compound, symmetry, system, functional, remark, donor level (+/0) above Ev [eV], donor ionization energy (+/0) [eV]
Sr2MgAs2, No. 36, "Pm_Sr, on the 4a site, fractional coordinates 0, 0.04, 0", HSE06, 4f levels left out, 1.82, 0.03